DFT results

diamond cubic Si [Fd-3m], B on Si's site next to Bi on Si's site, charge 0, atom: Bi with 1 B at 2.40 Å and 3 Si at 2.64 Å, part of the defect by HSE06 ΔSCF on r²SCAN geometries (remark: such values missed their lab check, which had only other elements; one k-point can split like atoms by about 0.3 eV; the frozen core may make Bi's shifts too large) → Bi 4f BE shift referenced to the bismuth-on-silicon defect with charge +1 -0.40 eV